DFT results

surface-fluorinated (-111)-oriented monoclinic HfO2 (fluorine areal density 18.3 nm⁻²), surface Hf atom (bonded to 4 O and 3 F; 2.7 Å below the adsorbate-free surface's top heavy atom) beside intact adsorbed SiMe3Cl, adsorbed at a surface density of 0.76 × 10¹⁴ per cm² by PBEsol ΔSCF on r2SCAN+rVV10 geometries (remark: its lab check passed, but had no case like this; the surface is metastable, as it has a lower form; a bond of the surface opens; less sure for a transition metal in a compound) → ΔEB(Hf 4f7/2) relative to the substrate line 0.71 eV